Simulation summary

crystal, symmetry, case, method, remark, result
hydroxyl-covered anatase TiO2(001) with a terminal OH density of 4.7 × 10¹⁴ cm⁻², -, "C atom (bonded to H and 2 C; one of 4 alike) of intact adsorbed benzotriazole, surface coverage 0.78 nm⁻²", r2SCAN ΔSCF on r2SCAN+rVV10 geometries, "its lab check passed, but had no case like this; the real surface's full reconstruction is left out", "core-level C 1s binding energy (from the vacuum level of the adsorbate-free surface, calibrated to one measured line) 290.54 eV"
dissociation of adsorbed HCOOH into adsorbed HCOO and H on Ru(10-15) at an EtCp precoverage of 1.8 nm⁻², -, slab area 1.69 × 10⁻¹⁴ cm² per cell, rev-vdW-DF2, this method missed its lab check on clean surfaces' barriers, reverse activation barrier from the separately adsorbed products 1.88 eV
wurtzite aluminium nitride, P63mc, "point defect Pd_Al, charge +1, spin 1, about C3v symmetry, nucleus: Pd with 4 N at 2.00 to 2.05 Å, part of the defect and with the most spin", r2SCAN on HSE06 geometries, "transition-metal guests' couplings missed their lab check; the orbital term is left out, and may be large", axial ¹⁰⁵Pd hyperfine coupling b (A∥ = a + 2b) 22.6 MHz
the second transition state in the aqueous cleavage of the Si-C bond of Si(OH)2F-CH2SiH3 (a cluster model of SiC or SiCO) by water (helped by ethylenediamine), -, "3 further explicit waters, etchant at 1 mol/L, associative path; at this point: Si-C breaks and 2 H transfers", B3LYP-D4/C-PCM, -, Si-C distance (bond to the leaving group) 2.797 Å; magnitude of the imaginary frequency 224 cm-1
bare (-111) surface of monoclinic ZrO2, -, "reacted SiMe3F (split into C3H9Si (on O) and F (on Zr)), surface coverage 0.75 nm⁻²", r2SCAN on r2SCAN+rVV10 geometries, other products may be lower, shift of the vacuum level by the adsorbate (relative to the adsorbate-free surface) -0.36 eV
amorphous In2O3, -, "In atom (bonded to 6 O; 3.86 Å from the defect) at interstitial H (charge -1; as H on metal; nearest metals In at 1.7 Å, In at 3.1 Å, In at 3.1 Å, In at 3.2 Å and In at 3.5 Å)", HSE06 on r2SCAN geometries, "such values missed their lab check, which had only other elements; a learned potential made the glass; usually not the lowest form at this charge; includes a lasting rearrangement of the glass", quadrupole coupling C_Q of ¹¹⁵In -153 MHz
"2-atom Nb cluster on H-covered Si(100)-(2×1), each dimer atom bearing one H", -, "most stable isomer identified, with any surface reaction", PBEsol, "the same calculation in r2SCAN+rVV10 missed its lab check; an atom lies within the surface; the lowest form lies wholly beneath the top layer; it reacts with the surface, and a lower structure may well be missing; the program warned about an electronic state", binding energy per atom against free atoms (positive if bound) 5.92 eV
decomposition of surface-bound CH3CH2I to surface-bound CH3CHI and H on Ir(111) with 2.9 coadsorbed PF3 per nm², -, slab area 1.03 × 10⁻¹⁴ cm² per cell, r2SCAN+rVV10//rev-vdW-DF2, not checked against measurements; an adsorbed state may be short-lived, reaction energy (each species adsorbed separately) 0.07 eV
a free-standing (100) film of 4 cation layers cut from polar orthorhombic (Pca21) Hf0.5Zr0.5O2, -, "polar axis c, Hf and Zr in alternate planes, in-plane lattice relaxed, with areas as cut, bare, faces named by its polarization as cut", one-shot HSE06 on r2SCAN+rVV10 orbitals and geometries, "not checked against measurements; the film left that phase as it relaxed, and what it became depends on the search", "excess energy per surface area (mean of both faces, relative to the crystal) 0.820 J/m²; energy relative to the bulk monoclinic (P21/c) phase 392.3 meV per cation"
the gas-phase protolysis RuH2F3 + H2 → RuH3F2 + HF, -, -, ωB97X-D3(BJ), "a species has a lower, rearranged form; a species is a high-lying doublet, not what would really form", reaction entropy at 298 K and 1 bar 27.6 J/(mol K); zero-point contribution to the reaction enthalpy 7.2 kJ/mol
surface-hydroxylated m-HfO2(001) (7.6 OH_br/nm²), -, "surface Hf atom (bonded to 6 O, and to Cl of the adsorbate; 1.1 Å below the adsorbate-free surface's top heavy atom; one of 2 alike) beside reacted AlCl3 (split into AlCl2 (on Hf and O) and Cl (on Hf)), surface coverage 0.95 nm⁻²", PBEsol ΔSCF on r2SCAN+rVV10 geometries, "its lab check passed, but had no case like this; its calibration, in a metal, may not carry over; other products may be lower; less sure for a transition metal in a compound", "core-level Hf 4f7/2 binding energy (from the vacuum level of the adsorbate-free surface, calibrated to one measured line) 20.97 eV"
tetragonal barium metatitanate, -, point defect Cu_Ti, DD-RSH-CAM, "the perfect host is probably unstable at 0 K; not converged with the cell's size; less sure for a partly filled d or f shell; set by a bond between the host's own atoms, which hardly bind the guest; this method missed its lab check", transition level above valence band (+1/0) 0.92 eV; transition level below conduction band (+1/0) 3.39 eV
interstitial H near the Si(001)/Si2N2O interface, -, "0.8 Å deep into amorphous Si2N2O (interface 1), Q = +1 bonded to 1 Si, Q = -1 bonded to 1 Si, Fermi level at the Si valence band maximum, with respect to H2 molecules", HISS, one site in one model; includes a wider rearrangement of the stack; not checked against measurements, formation energy (charge +1) -0.47 eV; formation energy (charge 0) 0.36 eV
Ca-doped tetragonal (P42/nmc) Hf0.25Zr0.75O2 with Ca on 6.25% of cation sites and compensating vacancies on 3.12% of O sites, -, "fully relaxed, single Zr23Hf7Ca2O62 SQS", r2SCAN+rVV10, "the tetragonal cell is distorted, and is tetragonal only on average", density 6.804 g/cm³; effective polar phonon frequency 243 cm-1
V_Ga(H)_3 defect near the interface of an Al2O3 overlayer on GaN(0001), -, "0.8 Å inside GaN from interface 1, Al2O3/GaN on the (0001) Ga face", HSE06, one site in one model; one charge is only metastable; includes a wider rearrangement of the stack; this method missed its lab check, transition level above valence band of GaN (+2/+1) -0.43 eV
W growth on W(110) by thermal ALD with sequential exposures to WCl5 and AlH3(N(CH3)3), -, "doses: 10 Pa for 2 s then 100 Pa for 10 s, with 5 s purges", a mean-field microkinetic model on optB88-vdW//rev-vdW-DF2 (worse than guessing on published processes), "this model missed its lab check; saturation is unsure, as dense layers rebuild the surface; no growth of W, with solid AlN favoured; that may be false, as this functional puts deposition too far uphill; the co-reactant alone keeps depositing its own metal; a gap in growth may be false, as a full layer can jam in the model", net W growth per cycle (100 °C) 0.00 atoms/nm²
h-boron nitride, -, "(N_B + Be_B) complex, at the measured lattice, charge -1, atom: N with 3 N at 1.42 to 1.50 Å, part of the defect", PBEsol ΔSCF on r2SCAN geometries, such values missed their lab check, core-level N 1s binding-energy shift (relative to the perfect crystal) 2.33 eV
Al7BN8, Cm, "point defect Sc_Al, ordered alloy, Wyckoff position 4b, coordinated by 4 N at an average distance of 1.90 Å", G₀W₀@r2SCAN + r2SCAN relaxation energies, less sure for a partly filled d or f shell; the host's gap may be too narrow; not converged with the cell's size; not checked against measurements, transition level above valence band (0/-1) 5.02 eV
Mo (molybdenum), Im-3m, "ordered alloy with Mg substituting for 1 of 16 Mo atoms, Mo15Mg (Pm-3m), neutral cell, [100] uniaxial tension with lateral and shear stresses relaxed", r²SCAN, -, "transverse strain (along [010], at 13.6% tensile strain) -3.7 %; transverse strain (along [010], at 15% tensile strain) -4.2 %; transverse strain (along [010], at 17.5% tensile strain) -5.2 %"
clean amorphous Al2O3 surface, -, "reacted GaMe3 (split into C2H6Ga (on O) and CH3 (on Al)), surface coverage 0.90 nm⁻²", r2SCAN on r2SCAN+rVV10 geometries, "one small patch, and a learned potential made the glass; other products may be lower", shift of the vacuum level by the adsorbate (relative to the adsorbate-free surface) -0.19 eV
clean Al(111), -, "Al atom (bonded to O and 2 C) of intact adsorbed AlMe2(OiPr), surface coverage 0.91 nm⁻²", r2SCAN ΔSCF on r2SCAN+rVV10 geometries, "its lab check passed, but had no case like this", "core-level Al 2p3/2 binding energy (from the Fermi level, calibrated to one measured line) 72.95 eV; core-level Al 2p3/2 binding-energy shift (relative to the substrate's own line) 0.30 eV; initial-state part of the Al 2p3/2 shift (relative to the substrate's own line) -0.61 eV; final-state (screening) part of the Al 2p3/2 shift (relative to the substrate's own line) 0.91 eV"
"ZrO2:(Ba,Ta) in the polar Pca2₁ phase, on 6.25% and 12.5% of cation sites respectively", -, "zero pressure, single Zr26Ta4Ba2O64 SQS realization, uniform (no nucleation or domain walls) switching via Pbcm with through-plane O displacement past the cations", LDA, not checked against measurements, "switching barrier 81.5 meV per formula unit; energy of the reversed state relative to the start, with the dopants left in place 2.2 meV per formula unit; spontaneous polarization (half the charge switched along c) 62.7 μC/cm²"
Sb on the Si sublattice at the coincidence interface of Si-terminated CoSi2(111) against bcc Ta(110), -, "1 solute per 1.22 nm², 5:8 surface unit cell match, twist angle 24.7°, Ta strain 0.5% and -1.5%", RPBE, "the same calculation in r2SCAN missed its lab check; an idealized interface, with no sites tried inside the Ta; the conductor would break within itself first", Rice-Wang change in the work of separation per solute atom (negative if embrittling) (solute on the CoSi2 fracture surface) -2.25 eV
neutral aqueous hydrolysis of GeH2(SiH3)–OH (a cluster mimicking SiGe) at the Ge–O bond, -, "in neat water with 3 additional explicit waters, associative route", ωB97M-V/SMD//B3LYP-D4, this method missed its lab check, gas-phase electronic part of the Gibbs energy barrier at 25 °C 81.8 kJ/mol; continuum solvation part of the Gibbs energy barrier at 25 °C -19.4 kJ/mol; zero-point part of the Gibbs energy barrier at 25 °C 0.5 kJ/mol; thermal enthalpy part of the Gibbs energy barrier at 25 °C -0.4 kJ/mol; entropic (-TΔS) part of the Gibbs energy barrier at 25 °C 41.9 kJ/mol
the reaction N2H4* → NH2NH* + H* on Rh(211) precovered with 5.6 Cl per nm², -, 1.07 nm² cell, RPBE//rev-vdW-DF2, "the layer rearranges into a higher form than its reference, and a lower one may exist", "activation barrier from the adsorbed reactant 1.40 eV; reverse activation barrier from the separately adsorbed products 0.89 eV; energy of the transition state less that on the clean surface, both relative to the gas 0.47 eV"
CpRu(CO)2(C2H5) + CH3SH gas-phase protolysis to Ru(C2H5)(CH3S)(CO)2 + CpH, -, -, transition-state theory with Eckart tunneling on PW6B95-D3(BJ)//ωB97X-D3(BJ), "the same calculation in ωB97M-V missed its lab check on rates; part of the path wasn't followed, so the barrier may be higher", "log10 of the rate constant in cm³ molecule⁻¹ s⁻¹ (100 °C, high-pressure limit) -31.7; log10 of the rate constant in cm³ molecule⁻¹ s⁻¹ (200 °C, high-pressure limit) -28.2; log10 of the rate constant in cm³ molecule⁻¹ s⁻¹ (300 °C, high-pressure limit) -25.9; log10 of the rate constant in cm³ molecule⁻¹ s⁻¹ (400 °C, high-pressure limit) -24.2"
a-Y2O3, -, "reaction Y-O + HCl → Y-Cl + H-O of one molecule with one Y-O bond, one scissile bond of 2.32 Å selected for a low-lying transition state, with 6 O around the target Y and 3 Y around the leaving O, whose other bonds are at 96° and 131° to it", r2SCAN+rVV10, this method missed its lab check on reaction energies; a learned potential made the glass; other bonds change too; the search is unsure in glasses with a metal; the molecule falls apart with no barrier, "free energy of reaction (each gas at 1 bar, 25 °C) -0.76 eV; free energy of reaction (each gas at 1 bar, 400 °C) -0.16 eV; free energy of reaction (each gas at 1 bar, 900 °C) 0.61 eV"
clean Ge(001)-2×1, -, "reaction SiF4(g) → SiF3* + F* (dissociative adsorption; the two halves go to the two atoms of one dimer) at whichever two nearby dimer atoms give the lowest path (bare Ge and bare Ge), 2.56 nm² cell", RPBE//r2SCAN+rVV10, r2SCAN+rVV10 missed its lab check on barriers, activation barrier (from the adsorbed state) 0.87 eV; transition-state energy (relative to the separated reactants) 0.96 eV; reverse barrier 0.94 eV; overall barrier (largest rise from any state to a later one) 0.96 eV
amorphous In-Ga-Zn oxide (In:Ga:Zn = 2:3:1), -, "O atom (bonded to 2 In and 1 Ga; 2.71 Å from the defect) at interstitial H (charge +1; as a hydroxyl; nearest metals Zn at 2.3 Å, Ga at 2.6 Å, In at 2.6 Å, In at 2.7 Å and Ga at 2.9 Å)", r²SCAN, "not checked against measurements; a learned potential made the glass; without the cell's charged background, about 0.2 eV higher per unit of positive charge; with the core hole its sign may differ", initial-state O 1s binding-energy shift (relative to its element's mean in the defect-free film) -0.07 eV; initial-state O 1s binding-energy shift (relative to the same atom without the defect) 0.14 eV
"single Re atom on Se-deficient freestanding monolayer 1T-HfSe2, with a closest pair of Se atoms removed from the top and bottom surfaces", -, -, r2SCAN+rVV10, not checked against measurements; the empty opening is metastable; leaving the opening costs more, barrier to pass through the sheet from where it lands 1.22 eV
Hf-site Sc in free-standing 1T-HfS2 single layer, -, -, HSE06, depends on the cell's size; not checked against measurements, formation energy when neutral (from hcp Sc and hcp Hf) 1.04 eV
2H-MoTe2 (P63/mmc) with F on 2.08% of the Te sites (5.4×10²⁰ cm⁻³), -, "bulk layered crystal, periodic array of neutral dopants, at the undoped r2SCAN+rVV10 lattice, site symmetry m, no spin-orbit coupling", LAK on r2SCAN+rVV10 geometries, "not checked against measurements; another form is close in energy, and other methods may prefer it; other states lie between the host-like edges", calculated change in the band gap on doping (between the host-like band edges) 0.013 eV